La8AgAl2 (Immm) by r2SCAN -> bare Drude plasma energy 2.52 eV, smallest eigenvalue of the unscreened plasma frequency tensor 2.30 eV, lowest plasmon energy 11.14 eV, negative of the ratio of the real to the imaginary part of the permittivity at 633 nm 0.49, total solar absorptance of an opaque surface 32 %, visible light transmittance of a 10 nm film 20 %
Ca3Cu4Zn2 (C2/m) by r2SCAN -> bare Drude plasma energy 4.76 eV, smallest eigenvalue of the unscreened plasma frequency tensor 3.16 eV, lowest plasmon energy 11.18 eV, negative of the ratio of the real to the imaginary part of the permittivity at 633 nm 1.5, total solar absorptance of an opaque surface 26 %, visible light transmittance of a 10 nm film 45 %
MgCu4Zn8 (I4/mmm) by r2SCAN -> bare Drude plasma energy 5.10 eV, lowest plasmon energy 12.55 eV, negative of the ratio of the real to the imaginary part of the permittivity at 633 nm 1.1, total solar absorptance of an opaque surface 22 %, visible light transmittance of a 10 nm film 16 %, bandwidth of hyperbolic dispersion 0.00 eV
BaCa3Pd (I4mm) by r2SCAN+rVV10 -> bare Drude plasma energy 2.39 eV, smallest eigenvalue of the unscreened plasma frequency tensor 2.11 eV, lowest plasmon energy 7.40 eV, negative of the ratio of the real to the imaginary part of the permittivity at 633 nm 0.89, total solar absorptance of an opaque surface 38 %, visible light transmittance of a 10 nm film 51 %
Nb3SiN (Cmcm) by r2SCAN -> bare Drude plasma energy 3.48 eV, smallest eigenvalue of the unscreened plasma frequency tensor 2.38 eV, lowest plasmon energy 20.46 eV, total solar absorptance of an opaque surface 39 %, visible light transmittance of a 10 nm film 18 %, bandwidth of hyperbolic dispersion 0.00 eV
Sc2NiAl8 (P4/mmm) by r2SCAN -> bare Drude plasma energy 4.86 eV, smallest eigenvalue of the unscreened plasma frequency tensor 3.04 eV, lowest plasmon energy 15.96 eV, total solar absorptance of an opaque surface 42 %, visible light transmittance of a 10 nm film 15 %, bandwidth of hyperbolic dispersion 0.00 eV
Y2Pd4AlSi3 (P-4m2) by r2SCAN -> bare Drude plasma energy 4.88 eV, smallest eigenvalue of the unscreened plasma frequency tensor 3.83 eV, lowest plasmon energy 16.62 eV, negative of the ratio of the real to the imaginary part of the permittivity at 633 nm 0.43, total solar absorptance of an opaque surface 38 %, visible light transmittance of a 10 nm film 41 %
Sc3PdAl3Sn2 (P-62m) by r2SCAN -> bare Drude plasma energy 3.17 eV, smallest eigenvalue of the unscreened plasma frequency tensor 2.51 eV, lowest plasmon energy 14.70 eV, total solar absorptance of an opaque surface 48 %, visible light transmittance of a 10 nm film 24 %, bandwidth of hyperbolic dispersion 0.00 eV
MgIr2In2 (Immm) by r2SCAN -> bare Drude plasma energy 5.12 eV, smallest eigenvalue of the unscreened plasma frequency tensor 3.80 eV, lowest plasmon energy 14.16 eV, negative of the ratio of the real to the imaginary part of the permittivity at 633 nm 0.22, total solar absorptance of an opaque surface 44 %, visible light transmittance of a 10 nm film 31 %
Mg2RuZn6 (C2/m) by r2SCAN -> bare Drude plasma energy 3.79 eV, smallest eigenvalue of the unscreened plasma frequency tensor 3.24 eV, lowest plasmon energy 13.13 eV, negative of the ratio of the real to the imaginary part of the permittivity at 633 nm 0.19, total solar absorptance of an opaque surface 36 %, visible light transmittance of a 10 nm film 19 %
Zr2FeAu (P4/mmm) by r2SCAN -> bare Drude plasma energy 4.29 eV, smallest eigenvalue of the unscreened plasma frequency tensor 2.91 eV, lowest plasmon energy 13.29 eV, total solar absorptance of an opaque surface 42 %, visible light transmittance of a 10 nm film 28 %, bandwidth of hyperbolic dispersion 0.00 eV
ScPd2ZnAl2 (P-3m1) by r2SCAN -> bare Drude plasma energy 5.61 eV, smallest eigenvalue of the unscreened plasma frequency tensor 5.05 eV, lowest plasmon energy 14.67 eV, negative of the ratio of the real to the imaginary part of the permittivity at 633 nm 0.65, total solar absorptance of an opaque surface 35 %, visible light transmittance of a 10 nm film 36 %
Sr2Ir3AgGa4 (P-4m2) by r2SCAN -> bare Drude plasma energy 3.85 eV, smallest eigenvalue of the unscreened plasma frequency tensor 3.01 eV, lowest plasmon energy 12.91 eV, negative of the ratio of the real to the imaginary part of the permittivity at 633 nm 0.35, total solar absorptance of an opaque surface 36 %, visible light transmittance of a 10 nm film 28 %
TiNbRu2 (Fm-3m) by r2SCAN -> bare Drude plasma energy 4.84 eV, lowest plasmon energy 10.49 eV, total solar absorptance of an opaque surface 42 %, visible light transmittance of a 10 nm film 12 %, average interband ε₂ between 800 and 2500 nm 31
AgAu4Zn8 (Pmm2) by r2SCAN -> bare Drude plasma energy 6.46 eV, smallest eigenvalue of the unscreened plasma frequency tensor 4.84 eV, lowest plasmon energy 11.43 eV, negative of the ratio of the real to the imaginary part of the permittivity at 633 nm 0.85, total solar absorptance of an opaque surface 24 %, visible light transmittance of a 10 nm film 21 %
SrPd2InGe (P4/nmm) by r2SCAN -> bare Drude plasma energy 5.00 eV, smallest eigenvalue of the unscreened plasma frequency tensor 4.09 eV, lowest plasmon energy 12.03 eV, negative of the ratio of the real to the imaginary part of the permittivity at 633 nm 1.2, total solar absorptance of an opaque surface 31 %, visible light transmittance of a 10 nm film 47 %